When an O dangling bond (backed by two Hf) with F in place of the O near the interface of amorphous HfO2 on monolayer MoS2 (1.2 Å into the amorphous HfO2 from interface 1) is calculated with HSE06+D3(BJ) (remark: one site in one model), the net spin moment (charge state 0) is 0.00 μB, the length of the F atom's shortest bond, to Hf (charge state 0) is 2.092 Å and the intrinsic atomic orbital (IAO) charge of the F atom (charge state 0) is -0.52 e. We ran HSE06 on C on O's site with added H near the interface of amorphous SiO2 on amorphous InGaZnO4 (model 2) (3.7 Å into the amorphous InGaZnO4 from interface 1) (remark: one site in one model; the passivant doesn't stay bonded at the defect; its depth differs with its charge) and found that its net spin moment (charge state +5) is 0.00 μB. We ran HSE06 on an O vacancy with added NH near the interface of orthorhombic HfO2(100) on amorphous SiO2 (0.3 Å into the orthorhombic HfO2 from interface 1) (remark: one site in one model; its depth differs with its charge) and found that its net spin moment (charge state +2) is 0.00 μB. When interstitial H near the interface of orthorhombic HfO2(100) on amorphous Al2O3 (3.6 Å into the amorphous Al2O3 from interface 1, bonded to 1 O at charge +1, bonded to 2 Al at charge -1) is calculated with HSE06 (remark: one site in one model), the net spin moment (charge state -1) is 0.00 μB, the length of the H atom's shortest bond, to Al (charge state -1) is 1.577 Å and the intrinsic atomic orbital (IAO) charge of the H atom (charge state -1) is -0.29 e. We ran r2SCAN on an extra Ge atom in hydrogenated amorphous silicon, with 10% H (charge 0, mean over cells) (remark: a learned potential made the glass; a saddle is unconfirmed; an electronic state is unsure) and found that its net spin moment (at the transition state of migration) is 0.0 μB, its distance from Ge to its nearest atom (at the transition state of migration) is 2.35 Å and its strain energy of the glass (at the transition state of migration) is 2.68 eV. We ran r2SCAN+rVV10 on one Ne atom on free-standing monolayer 1H-WS2 with a vacancy of one W and three of its S neighbours (cut from the upper face) (in its physisorption well on the upper side) (remark: the defect has reconstructed, with an atom moved to another site) and found that its net spin moment is 0.00 μB. When interstitial H near the Si2N2O/Si(001) interface (1.3 Å into the Si from interface 2, bonded to 2 Si at charge +1, bonded to 1 Si at charge -1) is calculated with HSE06 (remark: one site in one model), the net spin moment (charge state +1) is 0.00 μB, the length of the H atom's shortest bond, to Si (charge state +1) is 1.584 Å and the intrinsic atomic orbital (IAO) charge of the H atom (charge state +1) is -0.16 e. When a Si dangling bond (backed by two Si and one O) with added F near the interface of Al-doped HfO2/SiO2 on Si(001) (0.6 Å into the Si from interface 1, the upper (001) face of Si against SiO2) is calculated with HSE06 (remark: one site in one model), the net spin moment (charge state 0) is 0.00 μB, the length of the F atom's shortest bond, to Si (charge state 0) is 1.590 Å and the intrinsic atomic orbital (IAO) charge of the F atom (charge state 0) is -0.53 e.